Crystal  Symmetry  System  Method  Result
Nb₃WO₈  Cmmm  (100) biaxial strain, ε = +0.75%  r2SCAN  longest O–neighbour distance in the first coordination sphere 2.112 Å; strain along the (100) plane normal -0.269 %
M'-GdTaO₄  -  (100) biaxial strain, ε = +4.5%  PBEsol  longest O–neighbour distance in the first coordination sphere 2.016 Å; strain along the (100) plane normal -3.280 %
CrPdOSe  Pm  +1.5% uniaxial strain along [100]  LDA  longest O–neighbour distance in the first coordination sphere 2.029 Å; average strain perpendicular to the loading direction -0.320 %
HfZrTi₂O₈  Pmmm  (001) biaxial strain, ε = +1%  PBE  longest O–neighbour distance in the first coordination sphere 2.149 Å; strain along the (001) plane normal -0.378 %
GeSi₂O₆  C2  uniaxially strained by +0.8% along [100]  PBEsol  longest O–neighbour distance in the first coordination sphere 1.745 Å; average strain perpendicular to the loading direction -0.169 %
Zr₄O₇Te  Pmm2  uniaxially strained by -2.4% along [010]  PBEsol  longest O–neighbour distance in the first coordination sphere 2.261 Å; average strain perpendicular to the loading direction 0.576 %
ZnSiO3  Imm2  +1.2% biaxial strain in the (100) plane  PBEsol  longest O–neighbour distance in the first coordination sphere 2.036 Å; strain along the (100) plane normal -0.554 %
CdMg₃Sn₂O₈  Imm2  -  PBEsol  longest O–neighbour distance in the first coordination sphere 2.178 Å
TiWO₅  Amm2  -  PBE  longest O–neighbour distance in the first coordination sphere 2.024 Å
Sn₃ZnO₄  Pmm2  (001) biaxial strain, ε = -0.75%  PBE+D3(BJ)  longest O–neighbour distance in the first coordination sphere 2.239 Å; strain along the (001) plane normal 0.262 %
HfTiO₄  Cm  uniaxially strained by +1% along [010]  PBE  longest O–neighbour distance in the first coordination sphere 2.359 Å; average strain perpendicular to the loading direction -0.268 %
SiO₂  Fddd  uniaxially strained by +1% along [100]  PBEsol  longest O–neighbour distance in the first coordination sphere 1.628 Å; average strain perpendicular to the loading direction -0.314 %
ZrSiO₄  P2/c  P = 3 GPa  PBE  longest O–neighbour distance in the first coordination sphere 1.790 Å; dilatation ΔV/V -1.795 %
Sn₃MgO₄  Amm2  (001) biaxial strain, ε = -0.8%  PBE+D3(BJ)  longest O–neighbour distance in the first coordination sphere 2.237 Å; strain along the (001) plane normal 0.576 %
ScAlO₃  Cm  uniaxially strained by -2.4% along [001]  PBEsol  longest O–neighbour distance in the first coordination sphere 2.143 Å; average strain perpendicular to the loading direction 0.605 %
Li₂GaAlO₄  Pc  (001) biaxial strain, ε = +3%  PBEsol  longest O–neighbour distance in the first coordination sphere 2.079 Å; strain along the (001) plane normal -1.962 %